rhombohedral PtCo3Ni (R3m, #160) by DFT-PBEsol -> elastic constant C13 134.1 GPa, elastic constant C33 428.8 GPa, elastic constant C44 93.77 GPa, largest spin moment on one atom 1.802 μB, Poisson's ratio (Hill average) 0.292, longitudinal speed of sound in a polycrystal 5.681 km/s
tetragonal ZrPt2Ni (I4/mmm, #139) by DFT-PBEsol -> elastic constant C13 179.8 GPa, elastic constant C33 339.1 GPa, elastic constant C44 109.2 GPa, Poisson's ratio (Hill average) 0.317, longitudinal speed of sound in a polycrystal 4.885 km/s, transverse speed of sound in a polycrystal 2.529 km/s